Computed values

With phonons alone in r²SCAN, at 300 K, we obtain for CsCl-type LiPd (space group Pm-3m) a mean free path of electrons at 300 K of 41.7 nm.